Calculated properties

When BC adsorbate on IrSi(011) with Si termination, indexed with axes b < a < c is calculated with rev-vdW-DF2 (remark: the surface itself rearranges), the d(B_ads–Ir_surf), shortest is 2.00 Å, the d(B_ads–Si_surf), shortest is 2.41 Å, the d(C_ads–Si_surf), shortest is 1.81 Å, the d(C_ads–Ir_surf), shortest is 2.12 Å and the boron–carbon bond length in the adsorbate is 1.47 Å.
We ran r2SCAN on the Os vacancy on the Os/Si-terminated (110) surface of CsCl-type OsSi (ideal cut) (remark: not checked against measurements; uses lower magnetic states in which it wasn't relaxed; this ideal face wouldn't be stable in equilibrium) and found that its E_form^eff (T = 300 °C, vs. bulk crystal at exact stoichiometry) is 0.07 eV.
We ran r2SCAN on HSE06 geometries on Ge on Si's site next to Ge on Si's site in alpha-quartz SiO2 [P3221] (charge -1, spin 1/2, about C1 symmetry, nucleus: O with 1 Si at 1.58 Å and 1 Ge at 1.80 Å, 1.8 Å from the atom with the most spin) (remark: this charge is never the stable one) and found that its ¹⁷O CQ is -5.83 MHz and its spin density integrated over the atom's Voronoi cell is 0.021 electrons.
When La-substituted wurtzite AlN (25% cation-site substitution) (stress-free, one quasi-random Al36La12N48 cell, uniform polarization reversal through the layered hexagonal structure) is calculated with r2SCAN+rVV10, the V‡ per cation site is 25.01 Å^3, the transition-state c/a ratio is 1.340 and the calculated bandgap energy (at the transition state) is 1.7 eV.
When thermal (plasma-free) ALD of Rh on Rh(111), Rh(acac)(CO)2 + O2 chemistry (doses: 10 Pa for 2 s then 100 Pa for 10 s, with 5 s purges, acac: acetylacetonate) is calculated with a mean-field microkinetic model on rev-vdW-DF2 (worse than guessing on published processes) (remark: this model missed its lab check; depends on steps whose barriers are unknown; the model has no sink for the precursor's carbon, so any that stays limits growth; no sign that the precursor is stable; rests on which adsorbates are assumed to crowd each other; the precursor may go on decomposing, so the real window may end far lower; the film may be impure), the top of the ALD temperature window over a 50 to 400 °C sweep is 275 °C.
When a vacancy on the Si sublattice of diamond cubic Si [Fd-3m, No. 227] (charge +2, no free-carrier scattering, 1e20 defects/cm³) is calculated with r2SCAN + T-matrix and Boltzmann transport (remark: this method missed its lab check on dopants that give free carriers; the change in the bonds probably reaches beyond the atoms calculated; a lower structure may have been missed; this charge state may not be the stable one; rough, as an atom is too loosely held to be harmonic; sensitive to a small gap between the defect's levels), the average rate of phonon scattering by defects at 1 THz is 1.3 ns⁻¹, the average rate of phonon scattering by defects at 1.5 THz is 10 ns⁻¹, the average rate of phonon scattering by defects at 2 THz is 140 ns⁻¹, the average rate of phonon scattering by defects at 3 THz is 150 ns⁻¹, the average rate of phonon scattering by defects at 4 THz is 170 ns⁻¹ and the average rate of phonon scattering by defects at 6 THz is 150 ns⁻¹.
When an O atom (bonded to 2 In and 1 Zn; 3.37 Å from the defect) at an O vacancy holding one H (charge -1; as H on metal; the missing O was bonded to 3 In and 1 Zn; nearest metals In at 1.7 Å, In at 2.3 Å, In at 2.5 Å, In at 2.5 Å and Zn at 3.5 Å) in amorphous indium-zinc oxide (1:1 In:Zn) is calculated with HSE06 on r2SCAN geometries (remark: such values missed their lab check; a learned potential made the glass; it may ionize in a larger cell; metals trap two of the electrons, and in HSE06 such forms are almost never as stable as charge +1), the ¹⁷O quadrupole coupling constant (C_Q) is 4.19 MHz.
We ran r2SCAN-D4//PBE0-D3(BJ) on the gas-phase reaction Te(NEt2)2 + H2O → Te(NEt2)(OH) + HNEt2 (remark: not checked against measurements; the barrier from the reactants' complex may be much higher) and found that its apparent enthalpy barrier of the single step at 298 K, relative to infinitely separated reactants is 13.6 kJ mol⁻¹.